DFT results

CsBeB3O6 (space group Pna21) / DFT-r2SCAN (remark: without LO-TO splitting) / maximum zone-center phonon frequency (no LO-TO splitting): 1564 cm⁻¹
As2Te2Se (space group R-3m) / HSE06+D3 (remark: without LO-TO splitting) / maximum zone-center phonon frequency (no LO-TO splitting): 237 cm⁻¹